{"formula": "amorphous Ta2O5", "case": "reaction Ta-O + H2O → Ta-OH + H-O of one molecule with one Ta-O bond, at one 2.06 Å bond picked for a low transition state, with the attacked Ta bonded to 5 O, and the leaving O to 2 Ta at an angle of 139° to the bond", "xc": "r2SCAN+rVV10", "remark": "this method missed its lab check on reaction energies; a learned potential made the glass; other bonds change too; the search is unsure in glasses with a metal; the attacked bond doesn't fully break", "energy of reaction from the separated gas molecule and glass, negative when energetically favored [eV]": -0.61}
{"formula": "dissociation of adsorbed AlHCl into adsorbed AlH and Cl on the Al/Ni-terminated NiAl(110) surface", "xc": "rev-vdW-DF2", "remark": "this method puts whole depositions too far uphill", "energy change of the surface reaction, each species adsorbed on its own [eV]": 0.60}
{"formula": "BH2F* → BH2* + F* on Mo(110)", "xc": "RPBE//rev-vdW-DF2", "remark": "not checked against measurements", "energy change of the surface reaction, each species adsorbed on its own [eV]": -0.19}
{"formula": "CH2CCH* fragmentation step giving CH2C* + CH* on an Ru(0001) slab", "xc": "rev-vdW-DF2", "remark": "not checked against measurements", "energy change of the surface reaction, each species adsorbed on its own [eV]": -0.50}